Computed values

At the r²SCAN molecular dynamics level, the recoil ejection of H3O from the surface of amorphous HfO2 with 6.7 OH per nm², then modified (added HCl: 6.7 per nm²) (kick along the outward normal to the group H3O as a whole, which has no covalent bonds to the surface and whose O lies 0.41 Å below the highest atom, 1.19 nm² cell at 0 K, one trajectory after a recoil of 3.361 eV, the departing fragment being the kicked atoms with any ligands that hung on them, less any that have broken away) (remark: may be off, as the trajectory didn't conserve energy well; a learned potential made the glass) shows a normal kinetic energy of the departing fragment at 102.64 fs of 0.58 eV and a normal kinetic energy of the departing fragment at 126.38 fs of 0.17 eV.